Simulation summary

Calculations on the reaction Sb(CH3)3(g) → Sb(CH3)2* + CH3* (dissociative adsorption; Sb(CH3)2 goes to the P atom and CH3 to the In atom) at two bonded surface atoms (bare In and bare P) on InP (111)A (clean, 2x2 reconstruction) (1.80 nm² cell) with r2SCAN+rVV10 yield a product-state bond length of the newly formed Sb–P bond of 2.59 angstrom and a product-state bond length of the newly formed C–In bond of 2.19 angstrom.